{"compound": "tetragonal ZnTiLa2Sb2O2", "space_group": "P-4m2", "method": "DFT-PBEsol", "density of states within about 0.2 eV of the Fermi level [states/eV per atom]": 0.610, "shear modulus (Hill average) [GPa]": 37.55, "Young's modulus (Hill average) [GPa]": 96.47, "elastic constant C11 [GPa]": 142.2, "elastic constant C12 [GPa]": 51.88, "elastic constant C13 [GPa]": 54.07}
{"compound": "tetragonal Ir3MoTa4", "space_group": "I4/mmm", "method": "DFT-r2SCAN", "density of states within about 0.2 eV of the Fermi level [states/eV per atom]": 0.861}
{"compound": "tetragonal Pd3Y2Mg", "space_group": "P4/mmm", "method": "DFT-r2SCAN", "energy of formation [eV per atom]": -0.83}
{"compound": "rhombohedral Pb5SSe2Te2", "space_group": "R3m", "method": "DFT-r2SCAN", "energy of formation [eV per atom]": -0.60}
{"compound": "orthorhombic BaSiO3", "system": "+2.4% (001) biaxial strain", "method": "r2SCAN-L", "volume [Å³ per atom]": 16.4}
{"compound": "Hf5Ni3", "space_group": "P4/mmm", "method": "DFT-PBEsol", "density of states within about 0.2 eV of the Fermi level [states/eV per atom]": 0.888}
{"compound": "rhombohedral AlRh3Gd2", "space_group": "R-3m", "system": "at 2.5 GPa", "method": "DFT-r2SCAN", "volume [Å³ per atom]": 17.6}
{"compound": "KLiInAs", "space_group": "R3m", "method": "DFT-r2SCAN", "theoretical smallest direct gap [eV]": 1.076}
{"compound": "tetragonal TlLi2ICl2", "space_group": "I-42m", "method": "DFT (LDA)", "mean electron mass [electron masses]": 0.48}
{"compound": "orthorhombic Ga2InScO6", "space_group": "Imm2", "method": "DFT-PBEsol", "energy of formation [eV per atom]": -2.27}
{"compound": "tetragonal Cd2Zn4NiFe", "space_group": "P4/mmm", "method": "DFT-PBEsol", "volume [Å³ per atom]": 14.3}
{"compound": "hexagonal Ni3Nb", "space_group": "P63/mmc", "method": "PBEsol+SOC", "density of states within about 0.2 eV of the Fermi level [states/eV per atom]": 0.569}